Calculated properties

r2SCAN+D4 gives LiBiO2 (Pnma, orthorhombic) a formation enthalpy of -1.60 eV atom⁻¹.
r2SCAN, from the optical spectrum gives CaNiGe (Pnma, orthorhombic) a Drude plasma frequency of 3.61 eV.
r2SCAN+rVV10 predicts that Li2Pb2Te3 (Pnma, orthorhombic) has a volume of 30.4 Å^3/atom.
r2SCAN meta-GGA predicts that RbBF4 (I-42m, tetragonal) has an electronic part of the relative permittivity (ε_el) of 1.73.